DFT results

- hexagonal LaIrGa (P-62m): DFT (r2SCAN) real permittivity ε′ at 633 nm 0.25, imaginary part of the dielectric constant at a wavelength of 633 nm 19
- BaSrAgZn (F-43m): DFT (r2SCAN) real permittivity ε′ at 633 nm -2.4, imaginary part of the dielectric constant at a wavelength of 633 nm 6.8
- YbRu2Ge2 (I4/mmm): DFT (r2SCAN) real permittivity ε′ at 633 nm 4.0, imaginary part of the dielectric constant at a wavelength of 633 nm 16
- NbTcSi (P-62m): DFT (r2SCAN) real permittivity ε′ at 633 nm 21, imaginary part of the dielectric constant at a wavelength of 633 nm 31
- cubic ScIrZnGa (F-43m): DFT (r2SCAN) real permittivity ε′ at 633 nm 6.1, imaginary part of the dielectric constant at a wavelength of 633 nm 15
- tetragonal Cu3MnS4 (I-42m): DFT (r2SCAN) real permittivity ε′ at 633 nm 2.4, imaginary part of the dielectric constant at a wavelength of 633 nm 0.91
- CaHfCu10 (Pmmm): DFT (r2SCAN) real permittivity ε′ at 633 nm -9.7, imaginary part of the dielectric constant at a wavelength of 633 nm 12
- Rh2SnGe (Pmmn): DFT (r2SCAN) real permittivity ε′ at 633 nm -3.2, imaginary part of the dielectric constant at a wavelength of 633 nm 18
- cubic ScIrSb (F-43m): DFT (r2SCAN) real permittivity ε′ at 633 nm 9.1, imaginary part of the dielectric constant at a wavelength of 633 nm 2.3
- rhombohedral Hf3Ru4Ga (R-3m): DFT (r2SCAN) real permittivity ε′ at 633 nm 8.0, imaginary part of the dielectric constant at a wavelength of 633 nm 18
- Zr2As (I4/mmm): DFT (r2SCAN) real permittivity ε′ at 633 nm -5.0, imaginary part of the dielectric constant at a wavelength of 633 nm 21
- Sc6GeTe3S2 (C2/m): DFT (r2SCAN) real permittivity ε′ at 633 nm 2.8, imaginary part of the dielectric constant at a wavelength of 633 nm 11
- tetragonal Y2Zn5Ga3 (P-4m2): DFT (r2SCAN) real permittivity ε′ at 633 nm -2.1, imaginary part of the dielectric constant at a wavelength of 633 nm 22
- hexagonal YMgAu (P-62m): DFT (r2SCAN) real permittivity ε′ at 633 nm -8.9, imaginary part of the dielectric constant at a wavelength of 633 nm 20
- VMnNi2 (P4/mmm): DFT (r2SCAN) real permittivity ε′ at 633 nm 4.2, imaginary part of the dielectric constant at a wavelength of 633 nm 44
- orthorhombic Sr2Pt2In (Immm): DFT (r2SCAN) real permittivity ε′ at 633 nm -2.2, imaginary part of the dielectric constant at a wavelength of 633 nm 11